First-principles data

| formula | symmetry | system | method | remark | result |
|---|---|---|---|---|---|
| La4Y2O9 | C2/m | -0.75% biaxial strain in the (001) plane | PBEsol | - | hole mass (harmonic mean over directions) 1.643 m_e; energy relative to the unstrained cell 1.473 meV/atom; mean in-plane stress, positive in tension -1.882 GPa |
| orthorhombic AlB$_7$N$_8$ | Imm2 | - | LAK | doubtful | hole mass (harmonic mean over directions) 1.281 m_e |
| TaNbIr2 | P4/mmm | -1.6% biaxial strain in the (001) plane | PBEsol | - | volume 15.3 Å³/atom |
| trigonal HgCd$_5$Te$_6$ | P$\bar{3}$m1 | - | MACE-MPA-0 (machine-learned potential) | - | formation energy -0.27 eV/atom |
| orthorhombic Ta$_2$S$_5$ | Pmm2 | - | PBE | - | volume 22.9 Å³/atom |
| orthorhombic Mo$_3$B | Cmcm | - | MACE-MPA-0 (machine-learned potential) | - | lowest optical phonon at the zone centre (negative if imaginary) 91.11 cm⁻¹ |
| orthorhombic PbBaPI | Pmm2 | at p = 0.5 GPa | LDA | - | volume 43.4 Å³/atom |
| Ge$_3$Si$_3$P$_4$As$_2$ | - | freestanding sheet, isotropic in-plane strain of +1% | PBEsol | - | mean distance to the nearest neighbour 2.326 Å; height between the outermost atoms 4.940 Å; shortest distance from Si to its first shell of neighbours 2.265 Å; longest distance from Si to its first shell of neighbours 2.415 Å |